| Formula | System | Theory | Remark | log10 of the net rate per site in s⁻¹ at 150 °C, ignoring competing reactions | log10 of the net rate per site in s⁻¹ at 250 °C, ignoring competing reactions | log10 of the net rate per site in s⁻¹ at 350 °C, ignoring competing reactions |
|---|---|---|---|---|---|---|
| amorphous SiO2 surface bearing 4.1 OH groups per nm² | reaction O-[C5H15N2Si]* + Hf(NMe2)4 → O-Hf(NMe2)3* + [C5H15N2Si]NMe2 (Hf(NMe2)4 = tetrakis(dimethylamido)hafnium) at a full inhibitor layer of tris(dimethylamino)(methyl)silane (bound by SiMe(NMe2)3 + H* → SiC5H15N2* + C2H7N; 1.4 per nm²), less one molecule per cell,, 1.45 nm² cell, gas at 10 Pa | transition-state theory on r²SCAN+rVV10 | not checked against measurements; one patch of a glass that a learned potential made; the slab has a lower form; with estimated vibrations | -12.8 | -11.4 | -10.4 |